gallium arsenide, defect pair of gallium on the arsenic site and gallium on the arsenic site, charge +1, spin 1/2, about Cs symmetry, nucleus: As with 4 Ga at 2.44 to 2.47 Å, 4.18 Å from the atom with the most spin, mean of 2 alike
functional: DD-PBE0 on HSE06 geometries
remark: the ground state is unsure; the isotropic part lacks core polarization
A_iso(⁷⁵As): 17.7 MHz
axial hyperfine interaction parameter b for ⁷⁵As (where A∥ = a + 2b): 18.7 MHz